{"compound": "gaseous MoO2(acac)2⁺", "system": "doublet, cation of: bis(acetylacetonato)dioxomolybdenum", "method": "ωB97X-D3(BJ)", "vibrational zero-point energy [eV]": 6.334}